{"formula": "PbSr5Te6", "sg": "P-31m", "xc": "HSE06", "energy of mixing ΔE_mix (reference states: SrTe and PbTe, both in space group P63/mmc) [meV atom⁻¹]": 4.796}